Simulation summary

Crystal	Theory	Remark	Result
a single Rh adatom at a B step (with a triangular microfacet), with Ti in every second site of its edge, of Rh(111)	transition-state theory on RPBE with PBEsol's prefactor	the same calculation in r2SCAN+rVV10 missed its lab check on barriers; the adatom is metastable, as it's lower once it enters or rearranges the surface; the added element's arrangement is assumed	rate per path of hopping on the terrace (25 °C) 1.7e+09 s⁻¹; rate per path of hopping on the terrace (100 °C) 7.4e+09 s⁻¹; rate per path of hopping on the terrace (250 °C) 3.8e+10 s⁻¹; rate per path of hopping on the terrace (400 °C) 9.4e+10 s⁻¹
Ir/Cu(111) (single adatom, B step, triangular microfacet)	transition-state theory on r2SCAN+rVV10	this method missed its lab check on barriers; the adatom is metastable, as it's lower once it enters or rearranges the surface	rate per path of hopping on the terrace (25 °C) 8e+10 s⁻¹